Computed values

[rMS-RPBEl] rock-salt CrN in Fm-3m, (001) surface, 6.1 Å film (remark: not the ground state): electronic DOS in a window of about ±0.2 eV centered on the Fermi energy = 0.739 states/eV per atom, spin polarisation of the electronic states near the Fermi level = 95.66 %, largest atomic spin magnetic moment = 3.039 μ_B
[DFT-HSE06] scandium nickel silicide (Sc2Ni2Si) in No. 71, (100) face, film 3.9 angstroms in thickness (remark: doubtful: the k-mesh, or the interpolation on it, may be too coarse): electronic DOS in a window of about ±0.2 eV centered on the Fermi energy = 0.485 states/eV per atom
[r²SCAN+rVV10] Ba-Au compound Ba3Au in No. 63, (110) face, film 4.2 angstroms in thickness (remark: doubtful): electronic DOS in a window of about ±0.2 eV centered on the Fermi energy = 1.271 states/eV per atom
[TASK] Hf3ZrCN2 in R3m, (11-20) surface, 8.0 Å film: electronic DOS in a window of about ±0.2 eV centered on the Fermi energy = 0.374 states/eV per atom